Calculations on the reaction Mo(CO)6 → Mo(CO)5* + CO on aminated m-HfO2(001) with 3.8 bridging NH2/nm² and 3.8 bridging OH/nm² (1.06 nm² cell) with r2SCAN+rVV10 (remark: the slab has a lower form) yield a d_TS(Mo–O) of the bond formed in the reaction of 3.13 Å, a Mo–C separation at the saddle point for the bond that breaks of 2.89 Å, a lower limit on the imaginary-mode wavenumber at the TS of 127 cm-1 and a zero-point vibrational energy (ZPVE) correction to the transition-state energy vs separated reactants of -0.02 eV.